DFT results

| formula | space group | theory | formation energy [eV/atom] |
|---|---|---|---|
| K2Mn2US6 | C2/m | DFT (r2SCAN) | -1.4 |
| La4YAg5 | P4/mmm | DFT (r2SCAN) | -0.3 |
| In3CrF6 | P4/mnc | r2SCAN+U | -2.3 |
| Li6OsO6 | R-3 | DFT (r2SCAN) | -1.9 |
| Ti4Pd | I4/mmm | DFT (r2SCAN) | -0.2 |
| FrKMnBr4 | P21/m | r2SCAN+U+rVV10 | -1.7 |
| Ta4Mn3Co | Pmmm | DFT (r2SCAN) | -0.1 |
| C8H20N6NiS2 | P-1 | r2SCAN+rVV10 | -0.1 |
| CeAmS3 | Pnma | DFT (r2SCAN) | -2.2 |
| AgBiSbS4 | Imma | r2SCAN+rVV10 | -0.2 |
| MoSi2-type HfPd2 | - | DFT (r2SCAN) | -0.8 |
| BiCdO2Br | P21/m | r2SCAN+rVV10 | -1.3 |
| TlHIBr | R3m | r2SCAN+rVV10 | -0.4 |
| CaAg(SeO3)2 | C2/c | DFT (r2SCAN) | -1.3 |
| LaScSi3 | Cmcm | DFT (r2SCAN) | -0.7 |
| ZrTiAuN | Cmcm | DFT (r2SCAN) | -1.3 |
| Tm4Mn4Sn7 | I4/mmm | DFT (r2SCAN) | -0.5 |
| Rb2OsO2Cl4 | I4/mmm | r2SCAN+rVV10 | -1.5 |
| FeGa2Al6 | P-62m | DFT (r2SCAN) | 0.0 |
| Ge(SO4)2·2H2O | P21/c | r2SCAN+rVV10 | -1.4 |
| Sc6NiSn2 | P-62m | DFT (r2SCAN) | -0.6 |
| Ag6InGa12 | R-3m | DFT (r2SCAN) | 0.1 |
| Pd4CuAl | C2/m | DFT (r2SCAN) | -0.5 |
| Ti3V3Ir2 | R32 | DFT (r2SCAN) | -0.6 |
| Pt2Cu3Zn3 | Pmmm | DFT (r2SCAN) | -0.4 |
| V3Sb4 | C2/m | DFT (r2SCAN) | -0.2 |
| RbCoRhSe3 | P21/m | DFT (r2SCAN) | -0.7 |
| Li7N2At | R3m | DFT (r2SCAN) | -0.6 |
| Li3RhNp2Se6 | C2/m | DFT (r2SCAN) | -1.4 |
| K2AcPaTe4 | P2/m | r2SCAN+rVV10 | -1.4 |
| Mn6O7F5 | P1 | r2SCAN+U | -2.2 |
| Mg4PtAu | P4/mmm | DFT (r2SCAN) | -0.6 |